[r²SCAN] NdTaO4 [P2/c]: elastic constant (C11) = 290 GPa, elastic constant (C12) = 105 GPa, elastic constant (C13) = 131 GPa, elastic constant (C22) = 206 GPa, elastic constant (C23) = 99.7 GPa, elastic constant (C33) = 295 GPa
[r2SCAN+rVV10] NaLi2PuBr8 [P-1, No. 2]: sizes of spin moments (with spin-orbit coupling, Pu) = 3.33 μB
[r²SCAN] LiHgGaF6 [P-31c]: field gradient Vzz (Li) = -0.013 ×10²¹ V/m², field gradient's asymmetry (Li) = 0.00, quadrupole coupling size (Li) = 0.013 MHz, highest NQR line (Li) = 0.006 MHz, field gradient Vzz (Ga) = 0.82 ×10²¹ V/m², field gradient's asymmetry (Ga) = 0.00
[r²SCAN] Mg5Au2In2 [Cmce, No. 64]: mean Bader charge (Mg) = 1.52 e, mean Bader charge (Au) = -2.39 e, mean Bader charge (In) = -1.40 e
[r2SCAN+rVV10] Sr2GeSbTe5 [Cmc21, No. 36]: states at Fermi level with spin-orbit coupling = 0.17 per eV per atom
[r2SCAN+rVV10] Tl3RhPa2Se6 [C2/m]: states at the Fermi level per eV per atom of its element (Tl 6s) = 0.026, states at the Fermi level per eV per atom of its element (Tl 6p) = 0.21, states at the Fermi level per eV per atom of its element (Rh 4d) = 0.76, states at the Fermi level per eV per atom of its element (Pa 6d) = 0.27, states at the Fermi level per eV per atom of its element (Pa 5f) = 0.91, states at the Fermi level per eV per atom of its element (Se 4p) = 0.082
[r²SCAN] Ti6ZnSn [P-6m2]: width of hyperbolic range = 0.00 eV, mean interband ε2 from 800 to 2500 nm = 49
[r2SCAN+rVV10] C12H9N2O5PV [P21/m]: mean electron mass = 2.50 m_e
[HSE06] TlCrO4 [Pnma]: calculated band gap = 3.04 eV
[r²SCAN] NaPtIrO6 [P-31c, No. 163]: largest spin moment within a sphere = 0.70 μB
[HSE06] LiSn2SeS3 [R-3m, No. 166]: calculated band gap with spin-orbit coupling = 0.00 eV
[HSE06] La3O2F5 [Pnma]: calculated band gap = 7.02 eV